Computed values

sapphire (aluminum(III) oxide), bismuth incorporated on the aluminum sublattice, charge -1, spin 1/2, about C3 symmetry, nucleus: Al with 6 O at 1.91 to 1.93 Å, 3.12 Å from the atom with the most spin by r2SCAN on HSE06 geometries (remark: the isotropic part lacks core polarization) → isotropic ²⁷Al hyperfine coupling a -5.72 MHz, axial ²⁷Al hyperfine coupling b (A∥ = a + 2b) 0.44 MHz
wurtzite AlN (P63mc), Mg on Al's site next to Zn on Al's site, charge -1, spin 1/2, about Cs symmetry, nucleus: Al with 4 N at 1.85 to 1.91 Å, 2.97 Å from the atom with the most spin by HSE06 hybrid DFT (remark: the isotropic part lacks core polarization) → isotropic ²⁷Al hyperfine coupling a 3.19 MHz, axial ²⁷Al hyperfine coupling b (A∥ = a + 2b) 0.36 MHz